DFT results

| crystal | space group | system | theory | remark | result |
|---|---|---|---|---|---|
| a-InGaZnO$_{4}$ cooled at a rate of 3 × 10¹² K/s | - | Ga atom (bonded to 4 O; 3.60 Å from the defect) at an O vacancy holding one H (charge -1; as H on metal; the missing O was bonded to 1 In and 2 Ga; nearest metals Ga at 1.6 Å, In at 1.6 Å, Ga at 2.2 Å, In at 3.1 Å and Ga at 3.6 Å) | HSE06 on r2SCAN geometries | such values missed their lab check; a learned potential made the glass; metals trap two of the electrons, and in HSE06 such forms are almost never as stable as charge +1 | ⁷¹Ga quadrupolar coupling constant C_Q 11.2 MHz |
| the gas-phase dissociation LaCp2 → LaCp + Cp | - | - | r2SCAN-D4//ωB97X-D3(BJ) | not checked against measurements; a ground state's spin is unsure | BDE(0 K) 4.06 eV |
| gaseous Rh(PF3)2 | - | name: bis(trifluorophosphine)rhodium | B2GP-PLYP-D3(BJ)//ωB97X-D3(BJ) | not checked against measurements; an electronic state is unsure | VDE (anion) 3.73 eV |
| cubic Mo | #229 | In substituting for Mo at a ⟨100⟩ edge dislocation, Burgers vector ⟨100⟩, line along ⟨011⟩, glide plane (011), one defect per 8.9 Å of line | r2SCAN on PBEsol geometries | this method missed its lab check in other metals | defect–dislocation binding energy, positive for attraction 1.48 eV |
| H-covered Si(110) with one adatom bound to each topmost Si | - | etch step (*Si)(*SiH)2SiH + H2O(g) → (*SiH)2SiH(OH) + *SiH (H2O breaking the Si-Si back bond), 1.25 nm² cell | HSE06-D3(BJ)//r2SCAN+rVV10 with a CCSD(T) cluster correction | not checked against measurements | reactant adsorption energy (negative if bound) -0.12 eV; reaction energy ΔE$_{r}$ (product relative to isolated reactants) -0.13 eV |
| clean (0001) facet of Ru | - | inhibitor layer of butanoic acid (bound by nPrCOOH → C4H7O2* + ½ H2), 1.57 nm² cell | optB88-vdW//r2SCAN+rVV10 | r2SCAN+rVV10 missed its lab check on layers' densities and losses | coverage-dependent reaction energy per added molecule (0 to 0.6 molecules per nm²) -1.58 eV; coverage-dependent reaction energy per added molecule (0.6 to 1.3 molecules per nm²) -1.70 eV; coverage-dependent reaction energy per added molecule (1.3 to 1.9 molecules per nm²) -1.69 eV; coverage-dependent reaction energy per added molecule (1.9 to 2.5 molecules per nm²) -1.83 eV; coverage-dependent reaction energy per added molecule (2.5 to 3.8 molecules per nm²) -1.70 eV; coverage-dependent reaction energy per added molecule (3.8 to 4.4 molecules per nm²) -1.90 eV |
| TiCl4 adsorbed on Co(0001), with a full layer of H in fcc hollows | - | coverage 1.19 per nm², intact | vdW-DF2 | not checked against measurements | E$_{ads}$ (negative for stable adsorption) -0.42 eV |
| model SiOCH: methylated a-SiO$_{2}$, 2.8 Si-CH$_{3}$ nm⁻², 1.4 OH nm⁻² | - | (1-ethyl-1,4-cyclohexadiene)(ethylbenzene)ruthenium adsorbed on a full inhibitor layer of acetic acid (bound by AcOH + OH* → C2H3O2* + H2O; 0.7 per nm²), 1.45 nm² cell | transition-state theory on HSE06-D3(BJ)//r2SCAN+rVV10 | not checked against measurements; crowded by its periodic images; one patch of a glass that a learned potential made; the slab may have a lower form; with estimated vibrations | Arrhenius activation energy of molecular desorption at 250 °C 0.80 eV; log10 of the rate coefficient for molecular desorption in s⁻¹ at 150 °C 9.5; log10 of the rate coefficient for molecular desorption in s⁻¹ at 250 °C 11.4; log10 of the rate coefficient for molecular desorption in s⁻¹ at 350 °C 12.6 |
| La/F co-substituted polar orthorhombic ZrO$_{2}$, La at 3.12% of the cation sublattice and F at 1.56% of the anion sublattice | - | stress-free, one quasi-random Zr31LaO63F cell, uniform polarization reversal with oxygen crossing the cation planes, through Pbcm | DFT (LDA) | the same calculation in r2SCAN+rVV10 missed its lab check; real films switch at far lower fields | forward intrinsic coercive field (maximum-slope estimate from the switching path) 14.1 MV/cm; ideal coercive field from the steepest point of the switching energy profile, backward 14.1 MV/cm |
| sinoite (Si$_{2}$N$_{2}$O) | - | $\mathrm{v_{N}}$, in its lowest form at each charge | DD-r2SCAN | not checked against measurements | lowest eigenvalue of the elastic dipole tensor in charge state -1, with the Fermi level at the VBM (positive for lattice expansion) -14.7 eV; P$_{2}$ (principal elastic dipole components ordered P$_{1}$ ≤ P$_{2}$ ≤ P$_{3}$, positive = expansive), q = -1, E$_{F}$ = E$_{VBM}$ 3.6 eV; P$_{max}$(q = -1, E$_{F}$ = E$_{VBM}$), largest eigenvalue of the elastic dipole tensor (positive = expansion) 8.8 eV |
| gaseous WBr6 | - | name: tungsten hexabromide | ωB97M-V without VV10//ωB97X-D3(BJ) | not checked against measurements | mean static electronic polarizability volume α′ 29.4 Å3 |
| Ge(100)-p(2×2) (bare surface, buckled dimers) | - | reaction SiH4 → SiH3* + H*, 1.28 nm² cell | r2SCAN+rVV10 | - | d(Si–Ge) of the new bond in the product 2.37 Å; d(H–Ge) of the new bond in the product 1.54 Å |
| Si3N4 on the polar faces of GaN | - | Si atom (bonded to 4 N at 1.69 to 1.81 Å; 2.9 Å from the defect's centre; 3.2 Å into the amorphous Si3N4 from the interface at the N face (000-1) of GaN) at an N vacancy (charge +1; 5.5 Å into the amorphous Si3N4 from the interface at the Ga face (0001) of GaN) in a stack | r2SCAN ΔSCF on HSE06 geometries | atoms' shifts narrowly missed their lab check; one small model of the interface; the frozen core made Si's shifts 12% too large in test molecules | Si 2p binding energy shift relative to the average inside the defect-free amorphous Si$_{3}$N$_{4}$ 0.88 eV |
| C-type Y$_{2}$O$_{3}$ | - | $\mathrm{Cl_{O}}$ | DD-RSH-CAM | a lower state may be missing; the carriers may be the host's own; a charge may not be stable; the host's gap may be too wide; this method missed its lab check | acceptor ionization energy (0/-1) 6.59 eV; (0/-1) charge transition level below the CBM 0.49 eV |
| orthorhombic Sc$_{3}$Ni$_{4}$Si$_{4}$ | #71 | r2SCAN structure, axes a < b < c | DFT-HSE06 | - | ballistic-limit conductance per cross-sectional area, current crossing the (111) plane 0.313 ×10¹⁵ S/m² |
| fluorinated β-Ga2O3(010), with 2.9 terminal F and 8.7 bridging F per nm² | - | band of the antisymmetric Ga-F stretch of F bonded to two Ga (mixed with the skeletal bend at Ga bonded to two F and three O; 4 modes per cell), 1.4 nm² cell | r2SCAN+rVV10 | such values missed their lab check in r2SCAN+rVV10; noisy force constants | ω$_{harm}$ (intensity-weighted mean) 549 1/cm |